DFT results

Compound, Symmetry, Case, Method, Remark, Result
MnFrO6At, P312, -, HSE, not the ground state, theoretical E_LUMO − E_HOMO 1.973 eV; maximum site-projected spin moment 2.900 Bohr magnetons
BiYO3, R-3, -, HSE, -, unit cell dimension a 6.008 angstrom; cell parameter along the c axis 14.86 angstrom; density ρ 7.418 g/cm³; average nearest-neighbor distance 2.223 angstrom; minimum interatomic distance 2.222 angstrom
Nb5Ta3C4N4, Cm, -, r²SCAN, -, average DOS within approximately ±0.4 eV of the Fermi level 0.376 states/eV per atom
InMg7, Fm-3m, "Sn_In center, 1 out of 8", r²SCAN+SOC, -, average DOS within approximately ±0.4 eV of the Fermi level 0.379 states/eV per atom
Cs2NaIrCl6, P-3m1, "O substituting for Cl, 1 in 18", r²SCAN, -, theoretical E_LUMO − E_HOMO 0.738 eV
Mo4Ti(0001) slab, R-3m, 13.6 Å slab, r²SCAN+rVV10, -, γ_surf 3.31 J m⁻²
Ni8Co4Fe3Mn, Pmm2, "Cu_Ni center (site 1 of 8), 6.25% Cu doping", r²SCAN, -, average DOS within approximately ±0.4 eV of the Fermi level 0.594 states/eV per atom; spin polarisation in the vicinity of the Fermi level -55.10 %; net spin magnetization integrated over the cell 48.04 Bohr magnetons; maximum site-projected spin moment 3.546 Bohr magnetons
V4NbZr, F-43m, "Mn_V center, 1 out of 16", rMS-RPBEl, doubtful: it includes the strain energy of another functional's geometry, substitution energy -0.75 eV
GaMg2(10-10) slab, P-62m, 13.4 Å slab, r²SCAN+SOC, doubtful: it includes the strain energy of another functional's geometry, γ_surf 0.82 J m⁻²
Zn2Ag3F8(010) slab, C2/m, 9.6 Å slab, GGA-PBEsol, -, average DOS within approximately ±0.2 eV of the Fermi level 0.473 states/eV per atom
MoTaZr2C4, P1, "Ti_Ta center, 1 out of 4", GGA-PBEsol, -, substitution energy -0.36 eV
Ca5Sb3, P63/mcm, "In_Sb center, 1 out of 12", GGA-PBEsol, -, average DOS within approximately ±0.4 eV of the Fermi level 0.344 states/eV per atom